Computed values

crystal; space group; functional; remark; result
orthorhombic zirconium nitride bromide (ZrNBr); Pmmn; r2SCAN+rVV10; without LO-TO splitting; highest zone-center phonon 656 cm⁻¹
PtGa2Cl6; Fm-3m; HSE; -; computed band gap 2.50 eV
tetragonal IrLaSiH; P4/nmm; r²SCAN; -; magnetic moment 0.00 μB per atom
SrCaNF; F-43m; HSE; -; computed band gap 2.63 eV
tetragonal Ni2NdAs2; P4/nmm; a learned potential, quasi-harmonic to first order, on a structure that the potential relaxed and DFT didn't; -; thermal expansion along c at 300 K by a learned potential 4.3 10⁻⁶/K
tetragonal Cu2NaP; P4/nmm; r²SCAN; -; magnetic moment 0.00 μB per atom
tetragonal Nb2Sn3CdBa6O18; I4mm; HSE06 with spin-orbit coupling where it matters, averaged at 300 K; -; mean hole mass in HSE06 0.72 mₑ
trigonal Ca2SrH6; P-3m1; HSE; -; computed band gap 1.26 eV